{"formula": "manganese lanthanum carbide (MnLa2C2)", "sg": "I4/mmm, tetragonal", "xc": "PBEsol", "magnetic moment per atom [μB/atom]": 0.29}
{"formula": "intermetallic MnCo2Pd", "sg": "P3m1, trigonal", "xc": "PBEsol", "magnetic moment per atom [μB/atom]": 1.78}